{"compound": "TaFeSe3", "space_group": "P21/m", "method": "r2SCAN+rVV10", "largest site-resolved magnetic moment [μ_B]": 2.70, "μ_0M_s [T]": 0.00, "abs((N_↑ − N_↓)/(N_↑ + N_↓)) at EF [%]": 0.00, "energy advantage of parallel spin alignment over the best alternative arrangement [meV per magnetic atom]": -140}
{"compound": "Pd8Ge", "space_group": "I4/mmm", "system": "(411) surface", "method": "RPBE", "work function Φ [eV]": 4.7}
{"compound": "Al3GaFe4", "space_group": "Pmmm", "method": "DFT (r2SCAN)", "net spin moment [μ_B/atom]": 0.0}
{"compound": "SnZnCu2Te2Se2", "space_group": "C2", "system": "(111)-oriented surface", "method": "DFT (r2SCAN)", "surface energy [J/m²]": 0.4}
{"compound": "CaCu5-type Fe5Th", "system": "(21-31)-oriented surface", "method": "DFT (r2SCAN)", "work function Φ [eV]": 3.7}
{"compound": "Bi2AgRbO4", "space_group": "C2/m", "method": "DFT (r2SCAN)", "bulk modulus [GPa]": 27}
{"compound": "In3SbS2", "space_group": "Cc", "method": "r2SCAN+rVV10", "volumetric mass density [g cm⁻³]": 5.22, "energy relative to the most stable decomposition products [meV atom⁻¹]": 153, "cohesion energy [eV per atom]": 3.18}
{"compound": "Sr2GeS4", "space_group": "Ama2", "system": "(110) surface", "method": "DFT (r2SCAN)", "VBM depth below vacuum [eV]": 6.3}
{"compound": "TaZrN", "space_group": "P4/nmm", "method": "r2SCAN, quasi-harmonic to first order", "average linear CTE at 300 K (r2SCAN) [ppm/K]": 5.4, "mean linear CTE (300–1000 K, r2SCAN) [ppm/K]": 6.0, "thermodynamic Gruneisen parameter γth at T = 300 K from the r2SCAN meta-GGA": 1.43, "(∂P/∂T)_V at 300 K (r2SCAN) [MPa/K]": 3.52}
{"compound": "Ag3RbTe2", "space_group": "C2/m", "method": "r2SCAN+rVV10", "volumetric mass density [g cm⁻³]": 6.55, "energy relative to the most stable decomposition products [meV atom⁻¹]": -19, "cohesion energy [eV per atom]": 3.01}
{"compound": "LiPbI3 (lithium lead triiodide)", "space_group": "R-3", "system": "ion: I, by: vacancy, directions: 1", "method": "r2SCAN+rVV10 (on a learned potential's structures, which DFT didn't relax again where its forces were small, with any size correction from that potential's own relaxations)", "activation energy for iodine migration by the vacancy mechanism along the most favourable path [eV]": 0.41}
{"compound": "PtLaCa", "space_group": "P4/mmm", "method": "DFT (r2SCAN)", "bulk modulus [GPa]": 51}